DFT results

Within r2SCAN-D4//ωB97X-D3(BJ), the gas-phase dissociative ionization e⁻ + Ru(chd) → Ru + chd⁺ + 2 e⁻ (chd: 1,3-cyclohexadiene) (remark: not checked against measurements; an atom's spin-orbit lowering may be too small) is found to have an Eth (thermochemical, 0 K) of 10.17 eV.
Within optB88-vdW on rev-vdW-DF2 geometries, an ordered monolayer of the phosphonic acid C10H6F17O3P (R-PO(OH)2 → RPO3* + H2, R = 1H,1H,2H,2H-perfluorodecyl) on bare Mo(110) (2.86 molecules per nm², 1 per cell) (remark: not checked against measurements) is found to have a SAM formation energy per molecule vs the unfunctionalized surface and gas-phase precursor (negative if exothermic) of -4.48 eV.
an isolated pair of neutral Ga and Te atoms (lowest electronic state found, the interaction energy over the bare nuclei's repulsion) was studied in scalar-relativistic r2SCAN (remark: not checked against measurements), where its screening function φ(0.3 Å) equals 0.126, its screening function φ(0.35 Å) equals 0.0988, its screening function φ(0.45 Å) equals 0.0633, its screening function φ(0.5 Å) equals 0.0503, its screening function φ(0.6 Å) equals 0.0334 and its screening function φ(0.7 Å) equals 0.0232.
Within r2SCAN on r2SCAN+rVV10 geometries, a C atom (bonded to H, 2 C and Ru, and to Zr of the surface) of intact adsorbed Ru(EtCp)2 on bare monoclinic ZrO2(-111) (coverage 0.75 per nm²) is found to have a ground-state Bader charge of C of -0.25 e, a Bader charge on C in the core-hole state, including the charge of the hole of -1.28 e and a gain in QTAIM electron population of the adsorbate due to the core hole (exaggerates the charge transfer) of 0.11.